Task: estimate the r2SCAN+rVV10 result for vacancy-ordered double perovskite Cs2SnBr6 [Fm-3m, #225].
Answer: electron density of states mass 0.37 m_e, effective density of conduction states at 300 K 5.7e+18 per cm³, distance to the next conduction band 4.02 eV, hole mass 1.7 m_e, hole density of states mass 6.3 m_e and effective density of valence states at 300 K 4e+20 per cm³

Q: What does DFT (r2SCAN) give for PrNi2Ge2 [I4/mmm]?
A: The states at the Fermi level is 0.68 per eV per atom.

Task: estimate the hybrid DFT (HSE06) result for Rb3Ca2H4F3 [Immm, #71].
Answer: calculated band gap 4.93 eV

Task: estimate the DFT (r2SCAN) result for Rh2PtIn [P4/mmm, #123] (remark: metallic, and in good metals electrons carry most of the heat).
Answer: electronic thermal conductivity by Wiedemann Franz at 300 K 70 W/(m K), bulk over shear modulus 2.69, longitudinal sound speed 4.83 km/s, transverse sound speed 2.41 km/s, mean sound speed 2.70 km/s, Debye temperature 323 K and minimum lattice thermal conductivity 0.87 W/(m K)

Q: What does DFT (r2SCAN) give for TaV2Sb [P42/mmc, #131]?
A: The states at Fermi level with spin-orbit coupling is 0.34 per eV per atom.

Task: estimate the DFT (r2SCAN) result for Re2C [P63/mmc, #194].
Answer: unscreened plasma energy of free electrons 6.20 eV, least unscreened plasma energy over polarisations 5.10 eV, lowest plasmon 11.46 eV, interband onset 0.37 eV, sunlight absorbed by an opaque piece 48 % and daylight through a 10 nm film 23 %

Task: estimate the r2SCAN+rVV10 shifted to the HSE06 gap result for RaBrF [P4/nmm, #129].
Answer: onset of direct absorption at 1 per μm 6.17 eV, calculated onset above band gap 0.04 eV, onset of direct absorption at 10 per μm 6.87 eV, direct absorption at 589 nm 0.00 per μm and efficiency of an ideal solar cell 0.5 μm thick by direct absorption 0.0 %

Task: estimate the DFT (r2SCAN) result for BaZn2Ti2O7 [Imm2, #44].
Answer: field gradient Vzz (Ba) -6.28 ×10²¹ V/m², field gradient's asymmetry (Ba) 0.49, quadrupole coupling size (Ba) 35.8 MHz, highest NQR line (Ba) 18.6 MHz, field gradient Vzz (Zn) -3.71 ×10²¹ V/m² and field gradient's asymmetry (Zn) 0.60

Q: What does r2SCAN+rVV10 give for Dy4N2Te3 [P21/c, #14]?
A: The hole mass (along b) is 0.19 m_e, the hole mass (at 13° from the normal to the ab plane) is 1.4 m_e and the hole mass (at 13° from a) is 3.1 m_e.

Q: What does DFT (r2SCAN) give for La2AgZn3Ge4 [P-4m2, #115]?
A: The colour CIELAB (L*) is 80, the colour CIELAB (a*) is 0.00, the colour CIELAB (b*) is -1 and the colour CIELAB (C*) is 1.

Task: estimate the DFT (r2SCAN) result for Pt2TiIn [Pmmn, #59].
Answer: calculated band gap with spin-orbit coupling 0.00 eV

Task: estimate the DFT (r2SCAN) result for CaIrAs [Cmcm, #63].
Answer: field gradient Vzz (Ca) 0.79 ×10²¹ V/m², field gradient's asymmetry (Ca) 0.30, quadrupole coupling size (Ca) 0.776 MHz, highest NQR line (Ca) 0.165 MHz, field gradient Vzz (As) 5.05 ×10²¹ V/m² and field gradient's asymmetry (As) 0.61